Calculated properties

| compound | system | functional | remark | result |
|---|---|---|---|---|
| acetic acid adsorbed on amorphous SiO2 with 4.1 OH per nm² | 0.69 intact molecules per nm² | HSE06-D3//r²SCAN+rVV10 | the same calculation in r2SCAN+rVV10 missed its lab check; one small patch, and a learned potential made the glass; the surface is metastable, as it has a lower form | adsorption energy (negative if bound) -1.12 eV |
| CF2 adsorbed on Mo(110), with half a layer of O in threefold hollows (2×1) | coverage 0.89 per nm², intact | r²SCAN+rVV10 | not checked against measurements | adsorption energy (negative if bound) -2.36 eV |
| CH3CH(CH3)CH(CH3)CH3 adsorbed on Ru(10-15) | - | r²SCAN+rVV10//rev-vdW-DF2 | the same calculation in rev-vdW-DF2 missed its lab check | adsorption energy (negative if bound) -1.21 eV; formation energy (against CH4(g) and H2(g)) 2.38 eV |
| CO adsorbed on Si-terminated C54 TiSi2(111) with 13.2 × 10¹⁴ atoms/cm² of predeposited Si | supercell area of 1.36 nm² | rev-vdW-DF2 | this method missed its lab check on clean surfaces; the surface itself rearranges; the search may have missed a lower arrangement of the layer | adsorption energy (negative if bound) -0.87 eV; change in adsorption energy from the clean surface (positive if weaker) 0.47 eV |
| Mo(CO)6 on the (001) face of fluorinated monoclinic HfO2 with 7.6 bridging F/nm² | 0.95 intact molecules per nm² | r²SCAN+rVV10 | not checked against measurements; one of several forms of this termination; the surface is metastable, as it has a lower form | adsorption energy (negative if bound) -0.99 eV |
| SiH2(NHtBu)2 adsorbed on amorphous Si3N4 with 4.3 NH2 and 4.3 NH per nm² | 0.43 intact molecules per nm² | ωB97M-V//r²SCAN+rVV10 | not checked against measurements; one small patch, and a learned potential made the glass; the surface is metastable, as it has a lower form | adsorption energy (negative if bound) -1.04 eV |
| H2O* on the Si-terminated hexagonal MoSi2(10-11) surface | - | rev-vdW-DF2 | this method missed its lab check | adsorption energy (negative if bound) -0.41 eV |
| benzotriazole adsorbed on Si(100)-(2×1), with one H on each dimer atom | coverage 0.85 per nm², intact | RPBE-D3//r²SCAN+rVV10 | not checked against measurements | adsorption energy (negative if bound) -0.40 eV |